Simulation summary

We ran PET-OMAD-S (machine-learned potential) on the (110) Pd5Ag4Zn surface in P4/mmm, tetragonal (4.0 Å film) and found that its surface energy σ is 1.5 J m-2. We ran PET-OMat-S (machine-learned potential) on Ga(In) in InAl2As3 in Cc, monoclinic (1 in 8) and found that its ΔE_sub is -0.2 eV. We ran r2SCAN on the (11-20) AgAl6 surface in R-3m, rhombohedral (4.3 Å film) and found that its vacuum work function is 4.2 eV. We ran optB88-vdW on the (110) SrHfPd2 surface in P4/mmm, tetragonal (7.2 Å film) and found that its DOS within ~0.2 eV of E_F is 0.563 states/eV per atom.